Calculations on Au$_2$CaSi$_2$ (Fmmm, orthorhombic) with PBEsol yield a computed band gap of 0.00 eV.
With WC, we obtain for the Te$_{As}$ defect (site 4 of 4) in GaIn$_3$As$_4$ (R3m, rhombohedral) (1 in 16) (remark: doubtful: it includes the strain energy of another functional's geometry) a substitution energy of 0.32 eV.
Calculations on NiCo$_2$Si$_6$ (P$\bar{3}$m1, trigonal) with PBEsol yield a formation energy of -0.57 eV per atom.
With PBE, we obtain for the trigonal tellurium(10$\bar{1}$1) surface (8.4 Å film) a work function of 5.19 eV. In experiments on Te (P3121), the work function is 4.7 eV (polycrystal, preferred literature value).
With PBE+D3(BJ), we obtain for NbScS$_4$ (P2/m, monoclinic) a volume of 19.7 Å³ per atom.
Calculations on Zn$_4$HgMgO$_6$ (Cm, monoclinic) with AM05 yield a mean electron effective mass of 0.12 electron masses.
Calculations on the Pa$_{Ir}$[0] defect (site 2 of 2) in Ir$_3$Pa (P4/mmm, tetragonal) (under +2.4% of biaxial strain in the (001) plane, 32-atom cell) with r2SCAN yield a density of states within about 0.4 eV of the Fermi level of 0.582 states/eV per atom.
Calculations on the (11-20) surface of InAlS3 (R3c) (12.6 Å film) with PBE0@PBE yield a computed smallest direct gap of 2.729 eV.
With BLYP, we obtain for the ThSi2-type barium digermanide(110) surface (I4$_1$/amd, tetragonal) (10.0 Å film) a work function of 2.51 eV.
With r2SCAN, we obtain for Al$_2$Pd (Fm$\bar{3}$m, cubic) a formation energy of -0.64 eV per atom.
With GLLB-SC, we obtain for zinc-blende beryllium sulfide a computed band gap of 4.93 eV. Measurements on it find a band gap of 5.5 eV.
Calculations on a neutral Na vacancy in Na2PtC2 (P-3m1) (30-atom cell) with r2SCAN yield a net spin moment of the cell of 1 μB and a largest spin moment on one atom of 0.114 μB.